We ran HSE06 on Ba2CdWO6 in I4/m (at 4 GPa) and found that its calculated Eg^dir is 4.928 eV.

We ran PBEsol on BeAg2SnTe4 in I-42m (remark: without LO-TO splitting) and found that its top zone-centre optical mode is 462 cm⁻¹.

We ran r2SCAN+D3(BJ) on ZrTeHCl in R3m (remark: without LO-TO splitting) and found that its top zone-centre optical mode is 1144 cm⁻¹.

When Ti3AuN in Pm-3m (+2% biaxial strain in the (001) plane) is calculated with PET-OMat-S (machine-learned potential) (remark: without LO-TO splitting), the top zone-centre optical mode is 667 cm⁻¹.

We ran rev-vdW-DF2 on SrPdSi3 in I4mm and found that its formation enthalpy is -0.54 eV per atom.

We ran LDA on Ta2WTi in Fm-3m and found that its V/N is 16.3 Å3/atom.

We ran r²SCAN on Y2PdAg in P4/mmm and found that its V/N is 22.6 Å3/atom.

We ran PBEsol on Na2CuBi in Cmcm and found that its density ρ is 5.267 g/cm^3, its average nearest-neighbor distance is 2.888 angstrom, its unit cell dimension a is 9.455 angstrom, its unit-cell edge length b is 7.682 angstrom, its length of lattice vector c is 5.530 angstrom and its mean distance d_avg of the 4 nearest atoms from the Cu site is 2.672 angstrom.

When B2Ga2Al3P7 in R3m is calculated with GFN1-xTB (tight binding), the shear modulus (VRH average) is 40.05 GPa, the VRH Young's modulus is 104.2 GPa, the C11 is 136.8 GPa, the C12 is 67.39 GPa, the C13 is 49.45 GPa and the C33 is 179.7 GPa.

We ran r²SCAN on SrYZn in P4/nmm and found that its near-Fermi-level density of states (DOS, window half-width ≈ 0.2 eV) is 1.057 states/eV per atom, its Drude plasma energy ħω_p averaged over directions is 2.189 eV, its in-plane Drude plasma frequency is 2.507 eV, its intraband plasma frequency ωp (E ∥ c) is 1.344 eV, its ⟨ρλ⟩ (orientational average) is 27.84 10⁻¹⁶ Ω m² and its ab-plane ρ × λ is 22.28 10⁻¹⁶ Ω m².

We ran r²SCAN on Mg2Cu3Zn3 in Amm2 and found that its near-Fermi-level density of states (DOS, window half-width ≈ 0.2 eV) is 0.206 states/eV per atom.

We ran SG4 on gallium monoarsenide (GaAs) (+3.6% uniaxial strain along [111]) and found that its energy relative to the unstrained structure is 11.13 meV/atom and its longitudinal stress in uniaxial tension (+) or compression (−) is 4.476 GPa.

We ran AM05 on Be5Pt in F-43m (-1.2% biaxial strain in the (001) plane) and found that its energy relative to the unstrained structure is 3.714 meV/atom and its half-trace of the in-plane stress tensor (compression negative) is -5.752 GPa.

We ran r²SCAN on platinum diphosphide (PtP2) in C2/c (remark: doubtful: the gap is so narrow that the bands may be inverted) and found that its hole effective mass mh* harmonically averaged over directions is 0.579 m_e.

When Sc4GeSe2S in P2/m is calculated with HSE06, the formation enthalpy is -1.68 eV per atom.

When ZnAl6SnN8 in P-42m is calculated with HISS, the calculated bandgap is 4.05 eV.